First-principles data

MnFe$_2$Ni(110) slab [P4mm, no. 99], 6.9 Å film
functional: hybrid DFT (HSE06)
remark: doubtful: it includes the strain energy of another functional's geometry
E$_{surf}$: 0.86 J/m2